[HSE06] Si dangling bond (backed by two Si and one O) with added F near the interface of Al-doped HfO2/SiO2 on Si(001), 0.6 Å into the silicon from its upper (001) interface with SiO₂ (interface 1) (remark: one site in one model; the site was built around H, so may be tight; a lower structure may be missing; not checked against measurements): dissociation energy for release of a free F atom, defect charge q = 0 in both initial and final states = 6.15 eV, fluorine binding energy referenced to the free atom for a Fermi level at the silicon valence band edge (positive when bound) = 5.85 eV, dissociation energy to release a free F atom with the Fermi level at midgap of Si (positive if bound) = 6.15 eV, binding energy referenced to a single F atom in vacuum (n-type limit with EF at the Si CBM, positive for exothermic binding) = 6.15 eV
[HISS] a Si dangling bond (backed by three N) with added F near the interface of Si3N4 on the polar faces of Al0.25Ga0.75N, 5.1 Å into the amorphous Si3N4 from interface 2, the N face, (000-1), of Al0.25Ga0.75N against Si3N4 (remark: one site in one model; the site was built around H, so may be tight; a lower structure may be missing; not checked against measurements): dissociation energy for release of a free F atom, defect charge q = 0 in both initial and final states = 6.68 eV, binding energy relative to an isolated F atom (positive if bound) with the Fermi level at the valence band maximum of Al₀.₂₅Ga₀.₇₅N = 4.47 eV, binding energy with respect to free atomic fluorine for a mid-gap Fermi level in Al₀.₂₅Ga₀.₇₅N (positive means favourable) = 6.68 eV, binding energy relative to an isolated F atom with the Fermi level at the conduction band minimum of Al₀.₂₅Ga₀.₇₅N (positive = bound) = 5.84 eV
[r2SCAN] substitutional C on an O site with added F near the amorphous Al₂O₃/amorphous InGaZnO₄ interface, a-InGaZnO₄ side of interface 1, d = 1.2 Å (remark: one site in one model; includes a wider rearrangement of the stack; its depth differs with its charge; not checked against measurements): dissociation energy for release of a free F atom, defect charge q = 0 in both initial and final states = 4.27 eV
[HSE06] O vacancy plus F close to the interface between amorphous Al₂O₃ and β-phase Ga₂O₃(-201), a-Al₂O₃ side of interface 2, d = 0.7 Å (remark: one site in one model; not checked against measurements): dissociation energy for release of a free F atom, defect charge q = +1 in both initial and final states = 6.23 eV, binding energy (positive if bound) relative to a free F atom (Fermi level at the CBM of β-Ga2O3) = 5.73 eV
[HISS] a Ge dangling bond (backed by three O) with added F near the interface of GeO2 on Ge(111), 5.9 Å into the amorphous GeO2 from interface 2 (remark: one site in one model; the site was built around H, so may be tight; a lower structure may be missing; not checked against measurements): dissociation energy for release of a free F atom, defect charge q = 0 in both initial and final states = 5.39 eV, binding energy referenced to a single F atom in vacuum (n-type limit with EF at the Ge CBM, positive for exothermic binding) = 5.26 eV
[HSE06] substitutional N on an O site with added F near the amorphous SiO₂/amorphous InGaZnO₄ interface, a-InGaZnO₄ side of interface 1, d = 6.5 Å (remark: one site in one model; includes a wider rearrangement of the stack; an unsure charge correction; not checked against measurements): dissociation energy for release of a free F atom, defect charge q = +4 in both initial and final states = 3.10 eV, dissociation energy for release of a free F atom, defect charge q = +3 in both initial and final states = 3.87 eV, dissociation energy for release of a free F atom, defect charge q = +2 in both initial and final states = 3.46 eV
[HISS] C on O's site with added F near the interface of amorphous HfO2 on amorphous In2O3, 6.4 Å into the amorphous In2O3 from interface 1 (remark: one site in one model; includes a wider rearrangement of the stack; an unsure charge correction; its depth differs with its charge; not checked against measurements): dissociation energy for release of a free F atom, defect charge q = +5 in both initial and final states = 6.63 eV
[HISS] O-deficient site (V_O) with added F close to the a-ZrO₂/a-Al₂O₃ interface, a-Al₂O₃ side of interface 1, d = 5.2 Å (remark: one site in one model; a nearby site is lower; a lower state of another sort isn't counted; not checked against measurements): dissociation energy for release of a free F atom, defect charge q = +1 in both initial and final states = 7.46 eV, fluorine binding energy (positive when bound, relative to the free atom) for EF at the bottom of the conduction band of amorphous ZrO₂ = 4.58 eV